Simulation summary

1. trigonal Br6KTaTl in P-31c, trigonal: r2SCAN+rVV10 energy above hull (E_hull) 77 meV per atom, cohesive energy 3.45 eV atom⁻¹, theoretical density 4.74 g/cc, formation energy with SOC -1.149 eV atom⁻¹